Relaxed structures from a DFT study of S on O's site in Ta2O5 (C2/c)

They can include metastable forms and reference structures, such as a clean host or a free molecule. Learned potentials proposed many of the starting structures, and made any amorphous part.

A periodic cell (O49STa20, charge +4), relaxed in r2SCAN with forces of up to 0.19 eV/Å left:
70
Lattice="6.4114 -7.3006 0.0282 -7.7548 -2.4335 5.341 -5.068 -7.3006 -5.3974" pbc="T T T"
Ta -1.052 -13.323 -4.112
S -5.408 -8.155 -4.086
Ta -3.675 -10.947 -3.961
Ta -3.336 -5.977 -3.946
O -1.852 -14.936 -3.346
O -1.897 -10.011 -3.339
O -4.627 -9.147 -3.075
O 2.02 -12.031 -2.827
O -7.197 -9.961 -2.606
O -0.845 -12.435 -2.534
O -0.764 -7.541 -2.541
O -3.359 -11.721 -2.037
O 3.137 -9.417 -2.035
O -3.28 -6.963 -2.032
Ta -1.446 -10.839 -1.466
O 0.348 -10.23 -1.378
Ta -7.855 -8.499 -1.442
Ta -1.375 -6.053 -1.389
Ta 2.111 -6.14 -1.354
Ta -4.305 -13.357 -1.31
O -6.088 -12.69 -1.335
Ta 2.113 -10.97 -1.286
O -6.066 -7.752 -1.322
O 0.369 -5.348 -1.338
Ta -4.298 -8.369 -1.064
O -2.451 -14.224 -0.687
O -8.872 -11.886 -0.68
O -2.47 -9.332 -0.701
O 3.936 -6.989 -0.657
O -2.389 -4.445 -0.705
O -4.956 -10.037 -0.257
O -4.955 -14.897 -0.182
O 1.445 -7.565 -0.154
O -4.895 -5.106 -0.104
O 1.435 -2.657 -0.106
O -1.422 -11.801 0.145
O -7.827 -9.47 0.119
O -7.734 -14.505 0.181
O -1.427 -6.983 0.193
O -1.133 -1.84 0.337
O -10.295 -10.058 0.613
O -3.86 -2.735 0.617
O -3.943 -12.521 0.654
O -3.97 -7.629 0.69
O 2.399 -5.192 0.707
Ta -8.45 -5.98 1.139
Ta -8.51 -10.952 1.224
O -6.764 -11.743 1.282
Ta -5.023 -11.02 1.319
O -0.315 -9.275 1.333
Ta -2.033 -8.498 1.27
O -6.739 -6.806 1.302
O -0.375 -4.289 1.333
Ta -2.224 -3.754 1.304
Ta 1.445 -8.529 1.42
Ta -5.012 -6.049 1.49
O -9.485 -7.617 1.945
O -3.123 -10.067 1.97
O -3.106 -5.234 2.075
O -5.656 -9.492 2.419
O 0.759 -7.018 2.524
O -5.643 -4.573 2.543
O -2.11 -7.58 2.847
O -8.528 -5.172 2.824
O -4.613 -6.985 3.378
O -4.621 -2.079 3.357
Ta -2.808 -10.884 3.725
O -1.035 -10.22 3.946
Ta -2.772 -6.13 4.043
Ta -5.646 -3.581 4.112

A periodic cell (O49STa20, charge +6), relaxed in r2SCAN with forces of up to 0.62 eV/Å left:
70
Lattice="6.4114 -7.3006 0.0282 -7.7548 -2.4335 5.341 -5.068 -7.3006 -5.3974" pbc="T T T"
Ta -1.132 -13.232 -4.149
Ta -3.278 -5.929 -3.85
Ta -3.743 -11.036 -3.619
O -1.746 -14.932 -3.384
O -1.862 -10.048 -3.339
O 1.994 -12.021 -2.822
O -4.397 -9.427 -2.809
O -7.177 -9.968 -2.585
O -0.831 -12.406 -2.539
O -0.755 -7.516 -2.511
O 3.072 -9.422 -2.046
O -3.244 -6.927 -2.026
O -3.334 -11.822 -1.937
Ta -1.364 -10.821 -1.457
Ta -7.771 -8.449 -1.449
O -6.03 -7.686 -1.399
Ta 2.07 -6.118 -1.384
O 0.367 -5.273 -1.351
O -6.075 -12.704 -1.325
O 0.386 -10.167 -1.335
Ta -1.354 -6.014 -1.343
Ta -4.322 -13.499 -1.218
Ta 2.081 -11.056 -1.218
Ta -4.282 -8.407 -1.195
O -2.439 -14.234 -0.655
O -8.978 -11.916 -0.694
O -2.431 -9.331 -0.684
O 3.91 -6.969 -0.666
O -2.42 -4.459 -0.694
O -5.016 -9.993 -0.257
O -5.004 -14.976 -0.163
O 1.435 -7.53 -0.17
O -4.951 -5.138 -0.096
O -7.886 -9.492 0.075
O 1.127 -2.43 0.095
O -7.72 -14.513 0.168
O -1.377 -11.781 0.157
O -1.371 -6.95 0.239
O -1.272 -1.97 0.205
S 0.087 -1.285 0.431
O -10.374 -10.052 0.649
O -3.861 -2.739 0.621
O -3.958 -12.53 0.675
O -3.935 -7.638 0.678
O 2.36 -5.104 0.674
O -6.845 -11.761 1.231
Ta -5.121 -11.034 1.228
Ta -2.021 -8.489 1.206
Ta -8.421 -5.923 1.15
Ta -8.564 -10.924 1.275
O -6.745 -6.837 1.308
O -0.391 -4.333 1.343
Ta -2.241 -3.751 1.339
O -0.3 -9.266 1.382
Ta 1.457 -8.498 1.39
Ta -4.997 -6.164 1.479
O -3.136 -10.061 1.919
O -9.449 -7.563 1.987
O -3.134 -5.237 2.092
O -5.658 -9.531 2.419
O 0.815 -7.022 2.53
O -5.686 -4.612 2.556
O -8.498 -5.08 2.822
O -2.102 -7.634 2.863
O -4.59 -2.068 3.304
O -4.616 -6.991 3.364
Ta -3.088 -10.896 3.597
Ta -2.719 -6.205 3.992
Ta -5.394 -3.599 4.031
O -7.503 -3.015 4.329
